Simulation summary

RPBE ΔSCF on r²SCAN+rVV10 geometries run on bare Co(0001), surface Co atom (bonded to 9 Co, and to C and W of the adsorbate; level with the adsorbate-free surface's top heavy atom) beside the adsorbed product of the step W(CO)5* → W(CO)4* + CO* (earlier: W(CO)6 dissociates at its bond to CO), coverage 1.19 per nm² (remark: its lab check passed, but had no case like this; its calibration, in a metal, may not carry over; the product may have lower forms; about the mean of a spin-split line) finished: Co 2p3/2 BE (vs. E_F, one-point calibration to experiment) = 778.33 eV
RPBE ΔSCF on r²SCAN+rVV10 geometries run on bare NiSi(010), in the setting Pnma, whose b is the shortest axis, Co atom (bonded to 3 C, and to 2 Si and 2 Ni of the surface) of intact adsorbed CoCp(CO)2, coverage 0.89 per nm² (remark: its lab check passed, but had no case like this; the thin slab distorts; the surface is metastable, as it has a lower form; partly dissociated, with a bond stretched by over 18%; its calibration, in a metal, may not carry over; less sure for a transition metal in a compound) finished: Co 2p3/2 BE (vs. E_F, one-point calibration to experiment) = 779.02 eV